Computed values

Within r2SCAN+U and HSE06, MgSc2MoO6 (magnesium scandium molybdenum oxide) in P1, triclinic (remark: signs depend on the cell's orientation) is found to have a piezo constant e11 of 0.10 C/m², a piezo constant e12 of 0.29 C/m², a piezo constant e13 of 0.03 C/m², a piezo constant e14 of 0.22 C/m², a piezo constant e15 of 0.02 C/m² and a piezo constant e16 of 0.02 C/m².